First-principles data

When a V_O–H complex near the a-SiO$_2$/β-Ga$_2$O$_3$($\bar{2}$01) interface (at a depth of 1.0 Å inside the β-Ga$_2$O$_3$, measured from interface 1) is calculated with DFT-r2SCAN (remark: one site in one model; a nearby site is lower; a lower state of another sort isn't counted; the passivant doesn't stay bonded at the defect; includes a wider rearrangement of the stack; its depth differs with its charge; not checked against measurements), the binding energy (positive if bound) relative to interstitial H 5.2 Å into the β-Ga2O3 (Fermi level at the VBM of β-Ga2O3) is 1.05 eV.